Computed values

According to HSE06, Cr incorporated on the B sublattice in BN (boron nitride) [F-43m, no. 216] (charge +1, spin 1, about Td symmetry, nucleus: B with 4 N at 1.56 to 1.57 Å, 4.43 Å from the atom with the most spin, mean of 12 alike) (remark: in a test radical the isotropic part was over 25% off the all-electron value) has a principal ¹¹B hyperfine value (smallest in size) of -0.26 MHz, a principal ¹¹B hyperfine value (middle in size) of -0.32 MHz, a principal ¹¹B hyperfine value (largest in size) of 0.54 MHz and a core-polarization part of the isotropic ¹¹B hyperfine coupling of 0.00 MHz.